Computed values

At the HSE06 on r2SCAN geometries level, an O atom (bonded to 1 In and 3 Zn; 3.82 Å from the defect) at interstitial H (charge -1; as H on metal; nearest metals Ga at 1.8 Å, Zn at 1.8 Å, Zn at 2.0 Å, Ga at 2.7 Å and In at 3.5 Å) in InGaZnO4 quenched into the amorphous state at 270 K ps⁻¹ (remark: such values missed their lab check; a learned potential made the glass; usually not the lowest form at this charge) shows a quadrupole coupling C_Q of ¹⁷O of -4.99 MHz.